Crystal & Space group & Functional & Calculated E$_g$ [eV] \\
\hline
Al$_8$AcSr$_3$ & Pmma & DFT (r2SCAN) & 0.0 \\
Zn$_2$PtTa$_4$ & P6$_2$22 & DFT (r2SCAN) & 0.0 \\
GaCo$_8$ & I4/mmm & DFT (r2SCAN) & 0.0 \\
MgLi$_6$Te$_4$ & P4$_2$/nmc & hybrid DFT (HSE06) & 3.3 \\
AuTlS$_2$ & Pnnm & hybrid DFT (HSE06) & 0.8 \\
Cd$_4$MgO$_5$ & I$\bar{4}$ & hybrid DFT (HSE06) & 1.6 \\
Bi$_2$SrS$_4$ & Pnma & hybrid DFT (HSE06) & 1.9 \\
Na4Ag2MnCl8 & I4/mmm & hybrid DFT (HSE06) & 3.3 \\
In$_3$NaSe$_3$ & Pnnm & hybrid DFT (HSE06) & 1.3 \\
Ba5SrMg2Si4O16 & P2 & DD-RSH-CAM with spin-orbit coupling & 8.4 \\
TiAlLaSrO$_6$ & Pmmm & hybrid DFT (HSE06) & 4.0 \\
TaVN2 & P-6m2 & DFT (r2SCAN) & 0.0 \\